First-principles data

crystal; method; remark; valence band offset [eV]; conduction-band offset ΔEc [eV]
Ga3InAs3Sb strained by −1.5% and capped with In4P3As, cation layer first; HSE06 with PBE spin-orbit shift and PBE potential alignment; positive if it keeps its carrier in the second material; 0.438; 0.212
MgZn2CdSe4 on Ga3InAs4 at +0.4% strain, cation first; HSE06 with PBE spin-orbit shift and PBE potential alignment; positive if it keeps its carrier in the second material; 1.51; -0.0220
Ga3InAs3Sb strained by −1.5% and capped with Zn2Cd2S3Te, cation layer first; VASP (LAK); positive if it keeps its carrier in the second material; 1.32; -0.231
Ga3InP3As on Ga3InAs4 at −1.2% strain, cation first; our DFT code (PBE); positive if it keeps its carrier in the second material; 0.268; 0.388
anion-first Al2AsSb/Ge3Sn interface with Ge3Sn under −1.2% strain; our DFT code (PBE); positive if it keeps its carrier in the second material; 0.559; 0.903
anion-first Al3GaP4/GaP interface with GaP under +1.9% strain; HSE06 with PBE spin-orbit shift and PBE potential alignment; positive if it keeps its carrier in the second material; 0.446; -0.264
GaSb strained by +0.1% and capped with In2PSb, cation layer first; our DFT code (r²SCAN); positive if it keeps its carrier in the second material; 0.234; -0.470
AlP on Ga3InAs4 at +1% strain, cation first; our DFT code (LDA); positive if it keeps its carrier in the second material; 0.572; 0.584
InAs strained by +0.9% and capped with GaIn3AsSb3, cation layer first; VASP (LAK); positive if it keeps its carrier in the second material; -0.606; 0.278
GaIn3As4 strained by +0.8% and capped with Al4AsSb3, cation layer first; our DFT code (r²SCAN); positive if it keeps its carrier in the second material; -0.146; 1.05
Ga2In2AsSb3 strained by +0% and capped with In2PAs, cation layer first; our DFT code (PBE); positive if it keeps its carrier in the second material; 0.446; -0.114
AlGaP2 on Si at +1% strain, anion first; VASP (PBE); positive if it keeps its carrier in the second material; 0.289; 0.827
Ga2AsSb strained by −1% and capped with GaIn3PAs3, cation layer first; HSE06 with PBE spin-orbit shift and PBE potential alignment; positive if it keeps its carrier in the second material; 0.443; -0.192
GaInAs2 strained by +2.5% and capped with CdSe, cation layer first; HSE06 with PBE spin-orbit shift and PBE potential alignment; positive if it keeps its carrier in the second material; 1.20; -0.100
SiGe-on-Ge7Sn heterojunction (strain −2.5%, Si–Si pairs present); our DFT code (r²SCAN); positive if it keeps its carrier in the second material; 0.423; 0.206
anion-first InP/InAs interface with InAs under −2.2% strain; HSE06 with PBE spin-orbit shift and PBE potential alignment; positive if it keeps its carrier in the second material; 0.418; 0.538
CdS on Ga3InAs3Sb at −1.5% strain, anion first; HSE06 with PBE spin-orbit shift and PBE potential alignment; positive if it keeps its carrier in the second material; 1.29; 0.374
Ga3InAs2Sb2 strained by +0% and capped with Al3GaSb4, cation layer first; VASP (LAK); positive if it keeps its carrier in the second material; 0.00693; 0.497
Ga4PSb3 on GaInAs2 at +2.5% strain, cation first; our DFT code (r²SCAN); positive if it keeps its carrier in the second material; -0.319; 0.287
GaInAs2 strained by +0% and capped with GaInP2, cation layer first; our DFT code (PBE); positive if it keeps its carrier in the second material; 0.196; 0.556
AlGa3Sb4 strained by +1% and capped with AlIn3As3Sb, cation layer first; our DFT code (PBE); positive if it keeps its carrier in the second material; 0.444; -0.451
AlGa3Sb4 strained by −1% and capped with In4PAs3, cation layer first; our DFT code (LDA); positive if it keeps its carrier in the second material; 0.500; -0.891
Ga2AsSb strained by +0.5% and capped with InAs, cation layer first; HSE06 with PBE spin-orbit shift and PBE potential alignment; positive if it keeps its carrier in the second material; 0.289; -0.383